Simulation summary

With transition-state theory on optB88-vdW//r2SCAN+rVV10, we obtain for the reaction SiH2Cl2 → SiH2Cl* + Cl* on adsorbate-free Ge(100) with p(2×2) dimer buckling (lateral cell area 1.28 nm², under 10 Pa of gas) (remark: r2SCAN+rVV10 missed its lab check on sticking probabilities; a lower path may exist) an Arrhenius activation energy referenced to the adsorbed state at 250 °C of 0.35 eV, a lg(k/s⁻¹) for the reaction starting from the adsorbed state, 250 °C of 8.5, a log10 of the back-reaction rate constant in s⁻¹ at 250 °C of 1.2 and a base-10 logarithm of the per-site forward rate in s⁻¹ at 250 °C, assuming no reverse reaction of 0.7.